Computed values

Formula  Space group  System  Functional  Remark  Formation energy [eV]
L10 CoNi  -  neutral Co_Ni center, Co-rich case, periodic cell with 32 atoms  MACE-MPA-0 (machine-learned potential)  -  0.0
Sc₂S₃  #15  neutral V_Sc center (site 1 of 2), Sc-rich case, periodic cell with 30 atoms  DFT (PBEsol)  doubtful  8.4
La₃Ga₃Al  #2  neutral Al_La center (next to 2 Al, 6 Ga and 4 La), 28-atom host supercell, chemical potentials taken from the elemental phases  PET-OMat-S (machine-learned potential)  -  1.4
Ta2Nb6AsP7  Pm  neutral P vacancy (site 2 of 7), 32-atom cell, from the pure elements  SevenNet-0 (machine-learned potential)  -  2.9
Ag₅Al  #123  neutral Alᵢ center, Ag-rich case, periodic cell with 24 atoms  AM05  doubtful: it includes the strain energy of another functional's geometry  2.4
PtAu₁₅  #187  neutral Nᵢ center, Au-rich case, periodic cell with 32 atoms  DFT (PBEsol)  -  3.7
C15 LaAl₂  -  neutral V_La center, Al-rich case, periodic cell with 24 atoms  DFT-LDA  doubtful: it includes the strain energy of another functional's geometry  0.6
Sc₄Ga₂CN  #164  neutral Ga_Sc center (next to 3 C), 32-atom host supercell, chemical potentials taken from the elemental phases  DFT (PBEsol)  -  1.7
Sr₂Pd₄SnSb₃  #115  neutral V_Pd center (site 1 of 3), 30-atom host supercell, chemical potentials taken from the elemental phases  PET-OMAD-S (machine-learned potential)  -  1.1
YAlO₂S  #99  neutral V_S center, 40-atom host supercell, chemical potentials taken from the elemental phases  r2SCAN meta-GGA  -  5.0
Mg₁₅Mn  #187  neutral V_Mg center (site 3 of 5), Mg-rich case, periodic cell with 48 atoms  BLYP  doubtful: it includes the strain energy of another functional's geometry  0.4
Ba₃Pt₇B₂  #12  neutral V_Pt center (13-fold site), 36-atom host supercell, chemical potentials taken from the elemental phases  MACE-MPA-0 (machine-learned potential)  -  1.7
Nb₂Zn₃Ga  #166  neutral V_Zn center, 24-atom host supercell, chemical potentials taken from the elemental phases  r2SCAN+SOC  -  1.8
Be₂Cl₃I  #8  neutral V_Cl center (site 1 of 3), 36-atom host supercell, chemical potentials taken from the elemental phases  r2SCAN+D3(BJ)  -  4.5
Rh₃In₄  #166  neutral V_In center (7-fold site), Rh-rich case, periodic cell with 28 atoms  BEEF-vdW  doubtful: it includes the strain energy of another functional's geometry  1.5
NbFeCo₄  #216  neutral V_Co center, 24-atom host supercell, chemical potentials taken from the elemental phases  MACE-MPA-0 (machine-learned potential)  -  1.6